First-principles data

With HSE06 + transition-state theory with a kT/h prefactor, we obtain for regular Si–Si pair bond in the near-interface region of SiO2 on Si(001) (0.2 Å into the amorphous SiO2 from interface 2, total charge 0, reaction: Si-Si + HF → Si-F + H-Si) (remark: one path at one site in one model; more than one step, with one saddle converged; not checked against measurements) a log10 of the zero-point-corrected forward rate per second (at 125 °C) of 2.0, a log10 of the zero-point-corrected forward rate per second (at 400 °C) of 6.7, a log10 of the zero-point-corrected reverse rate per second (at 125 °C) of -13.2 and a log10 of the zero-point-corrected reverse rate per second (at 400 °C) of -2.3. With HSE06 + transition-state theory with a kT/h prefactor, we obtain for a Si dangling bond (three Si back bonds) near the interface of HfO2/SiO2/Si(001) (0.6 Å into the Si from interface 4, the lower (001) face of Si against SiO2, total charge 0, reaction: Si• + H2O → Si-OH + H) (remark: one path at one site in one model; the released atom ends up bonded, not free; not checked against measurements) a log10 of the zero-point-corrected forward rate per second (at 125 °C) of 0.4, a log10 of the zero-point-corrected forward rate per second (at 400 °C) of 5.8, a log10 of the zero-point-corrected reverse rate per second (at 125 °C) of 2.7 and a log10 of the zero-point-corrected reverse rate per second (at 400 °C) of 7.1. With LC-ωPBE + transition-state theory with a kT/h prefactor, we obtain for the •C≡Si3 defect near the SiO2/4H-SiC(1-100) interface (0.2 Å into the 4H-SiC from interface 1, total charge 0, reaction: C• + H2 → C-H + H) (remark: one path at one site in one model; the same calculation in HSE06 missed its lab check) a log10 of the zero-point-corrected forward rate per second (at 125 °C) of 6.5, a log10 of the zero-point-corrected forward rate per second (at 400 °C) of 9.3, a log10 of the zero-point-corrected reverse rate per second (at 125 °C) of 5.4 and a log10 of the zero-point-corrected reverse rate per second (at 400 °C) of 8.7. Calculations on a regular In-O bond near the interface of amorphous Al2O3 on bixbyite In2O3(001) (0.6 Å into the bixbyite In2O3 from interface 2, total charge 0, reaction: In-O + H2O → In-OH + H-O) with RPBE + transition-state theory with a kT/h prefactor (remark: one path at one site in one model; the reactants have a lower arrangement; not checked against measurements) yield a log10 of the zero-point-corrected forward rate per second (at 125 °C) of 6.6 and a log10 of the zero-point-corrected forward rate per second (at 400 °C) of 9.4.